Formula	Space group	Case	Theory	Remark	Result
VAu₈	I4/mmm	-	DFT-PBEsol	not the ground state	average volume per atom 16.8 Å³/atom
L21 Ni₂CuSb(110)	-	8.3 Å film	DFT-PBEsol	-	work function 4.67 eV